Computed values

We ran r²SCAN on V5Ru2Pt3 (space group P4/mmm) and found that its density is 11.83 g/cm³, its energy above competing phases is 288 meV/atom, its cohesive energy is 5.55 eV/atom and its states at Fermi level is 0.66 per eV per atom. When BaSc₂O₄ (space group Pnma) is calculated with r²SCAN, the computed band gap is 3.5 eV.